PF5 (P63/mmc); HSE06+D3; lowest q = 0 optical phonon frequency ν_opt (minus sign if imaginary): 39.02 1/cm
CaTiPt2Ga (I-4m2, no. 119); GGA-PBEsol; cell volume per atom: 18.8 Å^3/atom
BaCaIr2Ge6 (Amm2, no. 38), at 3 GPa; r2SCAN+SOC; cell volume per atom: 19.8 Å^3/atom
W2AgRh (Pmm2, no. 25), on the lattice of W2IrRh; r²SCAN; electron-phonon coupling constant λ: 0.502; 300 K electron mean free path: 5.209 nm
InGaAl2N4 (C2/m, no. 12), at 2.5 GPa; G0W0+BSE; refractive index at 589 nm including excitonic effects: 2.496
TiMo3S2Se6 (P3m1), -1.5% biaxial strain in the (0001) plane; LDA; computed VBM–CBM gap: 0.00 eV
β-Sn (I4_1/amd, no. 141), +3% uniaxial strain along [110]; HSE; computed VBM–CBM gap: 0.00 eV [experiment: unstrained Sn (I41/amd): band gap = 0 eV (a metal, no gap)]
B2 RuAl (Pm-3m, no. 221), -2.4% uniaxial strain along [001]; TASK; electronic density of states near the Fermi level (within about 0.2 eV): 0.699 states/eV per atom; ⟨v_F⟩: 6.278 10⁵ m/s; isotropically averaged Drude plasma energy: 8.385 eV; Drude plasma frequency for light polarized in the basal plane: 8.335 eV; c-axis unscreened plasma energy: 8.486 eV; orientationally averaged ρλ figure of merit: 5.530 10⁻¹⁶ Ω m²
Zr3Ti3Te4 (Amm2, no. 38), +1% uniaxial strain along [100]; rVV10; cell volume per atom: 24.7 Å^3/atom
Bi2WO6 (Aea2); GGA-PBEsol; lowest q = 0 optical phonon frequency ν_opt (minus sign if imaginary): -39.72 1/cm; average high-frequency dielectric constant: 6.362; static refractive index n(0) averaged over directions: 2.522
Li2ZnSi (F-43m); GGA-PBEsol; isotropic shear modulus μ (Hill approximation): 54.88 GPa; aggregate Young's modulus Y (VRH): 126.9 GPa; C11: 104.6 GPa; C12: 40.02 GPa; C44: 78.24 GPa
TaNb3BiN3 (Cm, no. 8); r2SCAN+SOC; electronic density of states near the Fermi level (within about 0.2 eV): 0.319 states/eV per atom